TiRuAuPt (Pmmm) / GGA-PBEsol / lowest optical phonon at the zone centre (negative if imaginary) 94.60 cm⁻¹ / electron-phonon coupling constant λ 0.327 / electrons' mean free path at 300 K 5.820 nm
VPd₂Cu (P4/mmm) / HSE / lowest optical phonon at the zone centre (negative if imaginary) 102.1 cm⁻¹
LaAuMn₂ (R3m) / r²SCAN (remark: not the ground state) / lowest optical phonon at the zone centre (negative if imaginary) 69.77 cm⁻¹
Sr3BAsO3 (P63/mmc) / r²SCAN / lowest optical phonon at the zone centre (negative if imaginary) 61.24 cm⁻¹ / mean electronic relative permittivity 4.545 / long-wavelength refractive index (mean over directions) 2.132 / birefringence (extraordinary less ordinary index) -0.088
caesium tetrafluoroaluminate (CsAlF₄) (P4/mmm), on the lattice of RbAlF4 / PET-MAD-S 1.6 (machine-learned potential) / lowest optical phonon at the zone centre (negative if imaginary) 104.8 cm⁻¹
In₅GaP₅Sb (Pmm2) / GGA-PBEsol / lowest optical phonon at the zone centre (negative if imaginary) 32.40 cm⁻¹ / mean lattice thermal conductivity at 300 K 11.43 W/(m K) / mean lattice thermal conductivity at 300 K with a single isotope of each element 11.51 W/(m K)
In2ZrF6 (C2/m), +2% uniaxial strain along [100] / GGA-PBEsol / lowest optical phonon at the zone centre (negative if imaginary) 37.60 cm⁻¹ / mean electronic relative permittivity 3.307 / long-wavelength refractive index (mean over directions) 1.818
Zn5S2SeTe2 (R3m), +1.5% uniaxial strain along [1-100], other dimensions held / HSE / lowest optical phonon at the zone centre (negative if imaginary) 35.25 cm⁻¹
PtNi4 (I4/m), -1.5% uniaxial strain along [110] / r²SCAN / lowest optical phonon at the zone centre (negative if imaginary) 153.6 cm⁻¹
Ti (P6/mmm), -2.4% uniaxial strain along [1-100] / spline MEAM (force field) / lowest optical phonon at the zone centre (negative if imaginary) 141.2 cm⁻¹
BaMgZrSe₄ (P4/nbm), +2.4% biaxial strain in the (001) plane, other dimensions held / PET-OMat-S (machine-learned potential) / lowest optical phonon at the zone centre (negative if imaginary) 36.01 cm⁻¹
Zr₃TiC (Pm3̄m) / HSEsol+SOC / lowest optical phonon at the zone centre (negative if imaginary) 129.1 cm⁻¹
SrAlSi₂ (P3̄m1) / SevenNet-l3i5 (machine-learned potential) / lowest optical phonon at the zone centre (negative if imaginary) 60.47 cm⁻¹
CaRhAlSi₂ (I4̄m2) / GGA-PBEsol / lowest optical phonon at the zone centre (negative if imaginary) 140.0 cm⁻¹
Ga2AlP3 (C222) / r²SCAN / lowest optical phonon at the zone centre (negative if imaginary) 103.8 cm⁻¹ / mean lattice thermal conductivity at 300 K 44.10 W/(m K) / mean lattice thermal conductivity at 300 K with a single isotope of each element 45.06 W/(m K)
half-Heusler ScRhTe / GGA-PBEsol / lowest optical phonon at the zone centre (negative if imaginary) 178.5 cm⁻¹